Neutral Vac<sub>Se</sub> (site 4 of 4) in selenium (Se) (P2<sub>1</sub>2<sub>1</sub>2<sub>1</sub>, #19) (vs. pure elements, 32 atoms/cell) was studied in rVV10, where its formation energy equals 0.21 eV.
A film with its surfaces parallel to the (10-10) planes of Au<sub>5</sub>Ag (~9 Å thick ({11-20} of the parent hexagonal lattice), outermost Au replaced by Ni) was studied in optPBE-vdW (remark: doubtful), where its net magnetic moment equals 0.18 μB/atom.
Mn<sub>Nb</sub> in cubic BaNbO<sub>3</sub> (x_Mn = 12.5%) was studied in r2SCAN+rVV10 (remark: doubtful), where its net spin moment of the cell equals 3.401 μB.
Within AM05, Mg<sub>2</sub>CdZn<sub>5</sub>O<sub>8</sub> (Pm, #6) is found to have a volume of 12.4 Å³/atom.
Neutral Vac<sub>In</sub> (site 2 of 2) in In<sub>2</sub>Ga<sub>2</sub>S<sub>3</sub>Se (R3m, #160) (32 atoms per supercell) was studied in r2SCAN+D3(BJ), where its mean outward shift of the defect site's first shell of neighbours equals -0.299 Å and its largest shift of a host atom equals 1.664 Å.
The (100) surface of YPt2Cu (I4/mmm) (4.1 Å film) was studied in DFT-HSE06, where its calculated band gap equals 0.00 eV.
Within DFT-HSE06, neutral Vac<sub>Ga</sub> in Ca<sub>2</sub>LaCu<sub>4</sub>Ga<sub>2</sub> (C2/m, #12) (27 atoms per supercell) is found to have a density of states within about 0.4 eV of the Fermi level of 0.461 states/eV per atom.
The (100) surface of PbSbO2I (Cmcm) (5.7 Å film) was studied in DFT-HSE06, where its mean distance to the nearest neighbour equals 2.309 Å, its distance between the film's outermost nuclei equals 7.228 Å and its shortest distance between two atoms equals 1.952 Å.